DFT results

DFT-r2SCAN gives an Al-site vacancy complexed with a substitutional Ge impurity at the Al site (V_Al–Ge_Al) in sapphire (Al2O3) (in the q = -2 charge state) a Bader charge of Al (one atom 1.1 Å from the defect's centre) of 2.52 e, a Bader charge of O (mean over 3 atoms 1.7 Å from the defect's centre) of -1.68 e, a Bader charge of O (mean over 3 atoms 2.6 Å from the defect's centre) of -1.68 e, a Bader charge of O (mean over 3 atoms 2.7 Å from the defect's centre) of -1.53 e, a Bader charge of O (mean over 3 atoms 4.6 Å from the defect's centre) of -1.56 e and a Bader charge of O (mean over 3 atoms 4.7 Å from the defect's centre) of -1.65 e.